Mg2Zn2S3Te in No. 65 by PBEsol+D3(BJ) => volume 17.8 Å^3/atom
YScN2 in Pmmn by N12 => volume 12.6 Å^3/atom